Simulation summary

ordered Mg₂Sn₀.₅Si₀.₅O₄ (C2/m, monoclinic) was studied in DFT (r2SCAN), where its CBM effective mass equals 0.35 m_e. Within DFT (PBEsol), K6Cl5I (Cmmm) is found to have a CBM effective mass of 0.42 m_e. GeSi3C4 (P3m1) (-1.5% uniaxial strain along [0001]) was studied in GFN1-xTB (tight binding), where its CBM effective mass equals 0.61 m_e. ordered PbS₀.₂Te₀.₈ (I4/mmm, tetragonal) (biaxial ε∥ = +1%, (001) plane) was studied in AM05, where its CBM effective mass equals 0.18 m_e. TiSnPt₂S₈ (C2/m, monoclinic) was studied in PW91, where its CBM effective mass equals 0.40 m_e. Within DFT (PBE), ordered Ge₂.₅Sn₀.₅N₄ (Pm, monoclinic) is found to have a CBM effective mass of 0.20 m_e. Within r2SCAN+rVV10, lead zirconium oxide (I4/m, tetragonal) (in the PbTiO₃ lattice) is found to have a CBM effective mass of 0.36 m_e. ordered Ge₀.₅Si₀.₅O₂ (P-42₁m, tetragonal) (ε_biax = +2.4% in the (100) plane, all other strains zero) was studied in DFT (PBEsol), where its CBM effective mass equals 0.29 m_e. cubic aluminum arsenide (strained +1.5% in shear between [001] and [110]) was studied in DFT (LDA) (remark: doubtful), where its CBM effective mass equals 0.31 m_e. Experiment gives unstrained AlAs (F-43m) an electron mass of 0.71 m_e (low temperature). ordered In₀.₂₅Ga₀.₇₅Te₀.₂₅Se₀.₇₅ (P3m1, trigonal) (ε_biax = -2.4% in the (0001) plane, all other strains zero) was studied in PBE+D3(BJ) (remark: doubtful), where its CBM effective mass equals 0.10 m_e. Within DFT (PBE), Ba₂CaTi₃O₉ (Amm2, orthorhombic) (biaxial ε∥ = +1.5%, (001) plane) is found to have a CBM effective mass of 0.88 m_e. SrPbTi₂O₆ (Imm2, orthorhombic) (uniaxially strained by +1.5% along [001]) was studied in PBE+U, where its CBM effective mass equals 0.91 m_e. Ga2Al3Sb5 (Cm) (-4.5% biaxial strain in the (001) plane, other dimensions held) was studied in GLLB-SC (remark: doubtful), where its CBM effective mass equals 0.30 m_e. ZrSiC₂ (P3m1, trigonal) (biaxial ε∥ = +0.8%, (0001) plane) was studied in DFT (PBEsol), where its CBM effective mass equals 0.69 m_e. Within DFT (PBEsol), Pb₃ZrTi₂O₉ (P4mm, tetragonal) (remark: doubtful: it relaxed to a cell whose proportions differ from the given one's by over 8%) is found to have a CBM effective mass of 0.81 m_e. ordered GeS₀.₂₅Se₀.₇₅ (Pm, monoclinic) was studied in DFT (PBE), where its CBM effective mass equals 0.25 m_e.